RPBE gives interstitial B atom at a basal edge dislocation with b = 1/3⟨11-20⟩ in hexagonal Co (space group P63/mmc, #194) (Burgers vector 1/3⟨11-20⟩, line along ⟨1-100⟩, glide plane (0001), one defect per 8.7 Å of line) a nearest-neighbor distance of B at the dislocation core of 1.92 Å, a Löwdin atomic charge of B at the dislocation core of -1.17 e, a Hirshfeld moment on the B atom at the dislocation core of 0.10 μB, a distance of the lowest-energy site from the dislocation core centre of 3.1 Å and a percentage excess in Voronoi volume at its preferred site in the pristine core of 2.1 %.
r2SCAN gives B on an interstitial site at the deformation-type I2 stacking fault on (0001) in hexagonal Zr (space group P63/mmc, #194) a nearest-neighbor distance of B at the most stable fault site of 2.351 Å, a distance between B and its closest neighboring atom, far from the fault of 2.333 Å and a defect relaxation volume away from the fault, in the bulk-like region of 10.8 Å3.